When CuHgPuO5 in C2/c is calculated with r²SCAN+U, the magnetic moment is 0.12 Bohr magnetons per atom.
We ran r²SCAN+rVV10 on Sc2CeK2S6 in #12 and found that its V/N is 25.8 A^3/atom.
We ran r²SCAN+U on FeSrCsF6 in #74 and found that its mean local plus induced spin moment per Fe atom is 5 μB.
When Rh2SrSb2 in #129 is calculated with DFT-r2SCAN, the ħω_p is 3.87 eV, the RMS Fermi velocity is 5.05 ×10⁵ m/s, the resistivity–mean free path product (ρλ) is 17.5 ×10⁻¹⁶ Ω m², the lowest plasma frequency ωp is 2.26 eV, the largest principal plasma frequency is 4.47 eV and the figure of merit ρλ along the optimal transport axis is 12.9 ×10⁻¹⁶ Ω m².
We ran r²SCAN+rVV10 on PdCa3Ba in #107 and found that its DOS(EF) is 0.74 per eV per atom.
We ran DFT-r2SCAN on ordered SrRuGe0.5Si0.5 in #99 and found that its strontium 4d density of states at the Fermi energy per eV per strontium atom is 0.17, its ruthenium 4d density of states at the Fermi energy per eV per ruthenium atom is 0.29, its germanium 4s density of states at the Fermi energy per eV per germanium atom is 0.009, its germanium 4p density of states at the Fermi energy per eV per germanium atom is 0.23 and its silicon 3p density of states at the Fermi energy per eV per silicon atom is 0.21.
When ScZrNiSi2 in C2/m is calculated with DFT-r2SCAN, the elastic modulus c46 is 17.4 GPa.
We ran r²SCAN+rVV10 on PuU3Rb4S12 in #229 and found that its magnetic moment is 0.00 Bohr magnetons per atom.
We ran DFT-r2SCAN on Al2IrTa3C in #227 and found that its reflectance at 450 nm is 50 %, its reflectance at 550 nm is 51 %, its reflectance at 633 nm is 54 % and its reflectance at 650 nm is 55 %.
We ran DFT-r2SCAN on TiTa4Nb4 in I4/mmm and found that its computed band gap including spin-orbit coupling is 0.00 eV.
When HgCs2I2F2 in #139 is calculated with DFT-HSE06, the computed minimum direct band gap is 3.27 eV, the computed band gap including spin-orbit coupling is 2.80 eV and the computed direct band gap with SOC is 2.94 eV.
When Al2VO7B2 in #155 is calculated with r²SCAN+U, the minimum B–O interatomic distance is 1.37 angstrom, the minimum Al–O interatomic distance is 1.68 angstrom and the minimum V–O interatomic distance is 2.20 angstrom.